DFT results

Formula & Functional & Work of separation [J m-2] & Shortest distance across the interface [Å] & Interface dipole Δ [eV] \\
\hline
film of orthorhombic ScAlN₂(010) [wurtzite (10-10)] on tetragonal CaHCl(001) & r2SCAN+rVV10 & 0.444 & 2.69 & 0.309 \\